{"compound": "K2BiSbO6", "space_group": "R3", "system": "-4.5% biaxial strain parallel to (10-10)", "method": "DFT-PBEsol", "strain energy per atom [meV/atom]": 21.87, "average of the two in-plane principal stresses (tension taken as positive) [GPa]": -4.783}
{"compound": "LaScB2O6", "space_group": "R-3", "system": "under uniaxial strain of +0.75% in the [11-20] direction", "method": "vdW-DF-C09", "strain energy per atom [meV/atom]": 0.308, "tension-positive uniaxial stress [GPa]": 1.168}
{"compound": "HgZnTe2", "space_group": "P3m1", "system": "+1.5% uniaxial strain along [0001], other dimensions held", "method": "DFT (LDA)", "strain energy per atom [meV/atom]": 1.607, "tension-positive uniaxial stress [GPa]": 1.367}
{"compound": "Cr3FeSi4", "space_group": "R3", "system": "+2.4% biaxial strain in the (0001) plane", "method": "MACE-MPA-0 (machine-learned potential)", "strain energy per atom [meV/atom]": 15.13, "average of the two in-plane principal stresses (tension taken as positive) [GPa]": 8.024}
{"compound": "Cd3S2Te", "space_group": "C2/m", "system": "+2.25% shear deformation between [010] and [100]", "method": "MACE-MPA-0 (machine-learned potential)", "strain energy per atom [meV/atom]": 0.526, "shear stress σ_s [GPa]": 0.419}
{"compound": "Sb2SeTe2", "system": "sheet, +3.6% biaxial strain in its plane", "method": "PET-OMat-S (machine-learned potential)", "strain energy per atom [meV/atom]": 17.37, "mean in-plane 2D stress (positive = tensile) [N/m]": 2.302}
{"compound": "TaN", "space_group": "P-62m", "system": "+1% biaxial strain in the (0001) plane", "method": "PET-OMAD-S (machine-learned potential)", "strain energy per atom [meV/atom]": 4.386, "average of the two in-plane principal stresses (tension taken as positive) [GPa]": 6.100}
{"compound": "BaSr2O3", "space_group": "P-3m1", "system": "-3% [0001] uniaxial strain, lateral dimensions fixed", "method": "rigid-ion Morse (force field)", "strain energy per atom [meV/atom]": 5.288, "tension-positive uniaxial stress [GPa]": -3.137}
{"compound": "GaAlAsSb", "space_group": "P3m1", "system": "+1% biaxial strain parallel to (0001)", "method": "PET-OMAD-S (machine-learned potential)", "strain energy per atom [meV/atom]": 1.924, "average of the two in-plane principal stresses (tension taken as positive) [GPa]": 1.197}
{"compound": "SnGeBi4Te8", "system": "sheet, +3.6% biaxial strain in its plane", "method": "DFT-r2SCAN", "strain energy per atom [meV/atom]": 18.13, "mean in-plane 2D stress (positive = tensile) [N/m]": 3.234}
{"compound": "HfZr2TiO8", "space_group": "C222", "system": "+0.8% uniaxial strain along [001]", "method": "DFT-r2SCAN", "strain energy per atom [meV/atom]": 0.358, "tension-positive uniaxial stress [GPa]": 1.069}
{"compound": "FeCo2Pt", "space_group": "Pmm2", "system": "+2.4% [010] uniaxial strain, lateral dimensions fixed", "method": "PET-OMat-S (machine-learned potential)", "strain energy per atom [meV/atom]": 6.819, "tension-positive uniaxial stress [GPa]": 7.100}
{"compound": "CoAl7", "space_group": "Pmmm", "system": "+1.5% biaxial strain parallel to (001)", "method": "SevenNet-l3i5 (machine-learned potential)", "remark": "doubtful: it relaxed to a cell whose proportions differ from the given one's by over 8%", "strain energy per atom [meV/atom]": 1.422, "average of the two in-plane principal stresses (tension taken as positive) [GPa]": 0.980}
{"compound": "Y6TaNbO14", "space_group": "C2/m", "system": "+1.5% biaxial strain in (010), no Poisson relaxation", "method": "SevenNet-l3i5+D3(BJ) (machine-learned potential)", "strain energy per atom [meV/atom]": 7.452, "average of the two in-plane principal stresses (tension taken as positive) [GPa]": 5.754}
{"compound": "HfTiN2", "space_group": "P4/mmm", "system": "+3% biaxial strain parallel to (001)", "method": "vdW-DF-cx", "remark": "doubtful", "strain energy per atom [meV/atom]": 34.54}
{"compound": "In3GaN4", "space_group": "P3m1", "system": "-1% biaxial strain parallel to (0001)", "method": "PET-OMat-S (machine-learned potential)", "strain energy per atom [meV/atom]": 2.347, "average of the two in-plane principal stresses (tension taken as positive) [GPa]": -2.549}
{"compound": "ReCrO4", "space_group": "Immm", "system": "under uniaxial strain of +0.75% in the [001] direction", "method": "MACE-MPA-0 (machine-learned potential)", "strain energy per atom [meV/atom]": 0.542, "tension-positive uniaxial stress [GPa]": 2.122}
{"compound": "CdHgSTe", "space_group": "P3m1", "system": "under uniaxial strain of +1.2% in the [0001] direction", "method": "DFT-PBEsol", "strain energy per atom [meV/atom]": 0.732, "tension-positive uniaxial stress [GPa]": 0.721}
{"compound": "cubic perovskite strontium titanium trioxide", "system": "+1% biaxial strain parallel to (110)", "method": "DFT-PBE", "strain energy per atom [meV/atom]": 2.426, "average of the two in-plane principal stresses (tension taken as positive) [GPa]": 3.377}
{"compound": "PbGe5", "space_group": "C2/m", "system": "under uniaxial strain of -1.5% in the [100] direction", "method": "DFT-PBEsol", "remark": "doubtful", "strain energy per atom [meV/atom]": 1.482}
{"compound": "AuAg9In2", "space_group": "Cmmm", "system": "+1.12% shear strain between [001] and [010]", "method": "PET-MAD-S 1.6 (machine-learned potential)", "strain energy per atom [meV/atom]": 0.270, "shear stress σ_s [GPa]": 0.414}
{"compound": "VCl2", "space_group": "C2/m", "system": "-3% biaxial strain in the (001) plane, other dimensions held", "method": "PET-OMat-S+D3(BJ) (machine-learned potential)", "remark": "doubtful: it relaxed to a cell whose proportions differ from the given one's by over 8%", "strain energy per atom [meV/atom]": 11.81, "average of the two in-plane principal stresses (tension taken as positive) [GPa]": -3.393}
{"compound": "Sn5O6", "space_group": "P21/c", "system": "-1% uniaxial strain along [001]", "method": "PBE+D3(BJ)", "strain energy per atom [meV/atom]": 0.381, "tension-positive uniaxial stress [GPa]": -0.663}
{"compound": "Ca2Cd2SbAsI2", "space_group": "Fmm2", "system": "+2.4% shear deformation between [001] and [100]", "method": "SevenNet-0 (machine-learned potential)", "strain energy per atom [meV/atom]": -1.733, "shear stress σ_s [GPa]": -0.034}